{"compound": "initially bare Si0.5Ge0.5(100), with buckled dimers (p(2×2)), after adsorbing 8.2 Br per nm²", "system": "1.23 nm² cell", "method": "r²SCAN+rVV10", "remark": "a rebuilt layer, which a real surface needn't reach; from a provisional projection; one random arrangement of the alloy", "mean ICOHP of the intact back bonds to Ge, Si before the modification (surface Ge bonded to 1 Br of the added atoms) [eV]": -4.66, "mean ICOHP of the intact back bonds to Ge, Si after the modification (surface Ge bonded to 1 Br of the added atoms) [eV]": -5.14}